{"compound": "As4SeS3Br4", "space_group": "Cm", "method": "BEEF-vdW", "remark": "doubtful: the cell and its end members may not have kept one structure", "energy of mixing ΔE_mix (reference states: AsSBr and AsSeBr, both in space group P21/m) [meV atom⁻¹]": -5.240}
{"compound": "trigonal Pt4S3Te5", "space_group": "P3m1", "method": "r²SCAN+D3(BJ)", "cell length a [angstrom]": 3.875, "cell parameter along the c axis [angstrom]": 20.52}
{"compound": "orthorhombic Pb2CdSeTe2", "space_group": "Imm2", "method": "PET-OMat-S (machine-learned potential)", "V/N [Å³ per atom]": 31.3}
{"compound": "hexagonal Hf3CoNi2Al3", "space_group": "P-62m", "method": "SevenNet-0 (machine-learned potential)", "formation energy per atom [eV per atom]": -0.63}
{"compound": "tetragonal Mn2FeNi", "space_group": "P4/mmm", "system": "Cu atom occupying a Fe lattice site, 1 out of 8", "method": "PBEsol+DMFT", "maximum PM-phase persistent d-shell moment [Bohr magnetons]": 3.382, "largest equal-time local magnetic moment of any d shell [Bohr magnetons]": 3.575}
{"compound": "Ba4PdSeI2", "space_group": "P2/m", "system": "neutral Pd vacancy, 32-atom cell", "method": "DFT-PBEsol", "N(E) within ~0.4 eV of EF [states/eV per atom]": 0.736}
{"compound": "monoclinic InGa5Al4P6Sb4", "space_group": "C2", "method": "SevenNet-0+D3(BJ) (machine-learned potential)", "V/N [Å³ per atom]": 23.6}
{"compound": "MgCd3Zn2O6", "space_group": "Pm", "system": "neutral O vacancy (site 3 of 6), 24-atom cell", "method": "HISS", "calculated largest gap near EF [eV]": 2.128, "calculated electronic gap between occupied and empty levels [eV]": 2.128}
{"compound": "orthorhombic LiBa2Sr2B3N6", "space_group": "Fmmm", "method": "DFT-r2SCAN", "electron effective mass m* [m_e]": 0.42}
{"compound": "tetragonal Ga4NPAs2", "space_group": "P-4m2", "system": "neutral N self-interstitial, calculated in a cell of 32 atoms", "method": "DFT-PBEsol", "calculated electronic gap between occupied and empty levels [eV]": 0.000}
{"compound": "orthorhombic KInS", "space_group": "Cmcm", "method": "HISS", "calculated band gap Eg [eV]": 0.00}
{"compound": "trigonal Hf2TaC2N", "space_group": "P3m1", "system": "neutral Hf vacancy (next to 3 C and 3 N), relative to the pure elements, supercell of 54 atoms", "method": "rMS-RPBEl", "remark": "doubtful: it includes the strain energy of another functional's geometry", "ΔEf [eV]": 4.56}
{"compound": "hexagonal V4AuCuC2", "space_group": "P-6m2", "system": "Pt atom occupying a Cu lattice site, 1 out of 4", "method": "DFT-HSE06", "N(E) within ~0.4 eV of EF [states/eV per atom]": 0.406}
{"compound": "Ni5SiSe2", "system": "neutral Se vacancy in a sheet, relative to the pure elements, supercell of 32 atoms", "method": "DFT-PBEsol", "ΔEf [eV]": 2.11}
{"compound": "C11b Ti2Pd", "system": "Au atom occupying a Pd lattice site, 1 out of 9", "method": "r²SCAN+SOC", "N(E) within ~0.4 eV of EF [states/eV per atom]": 0.713}
{"compound": "ramsdellite TiO2", "system": "Te atom occupying a Ti lattice site, 1 out of 16", "method": "r²SCAN+rVV10", "substitution energy [eV]": 7.79}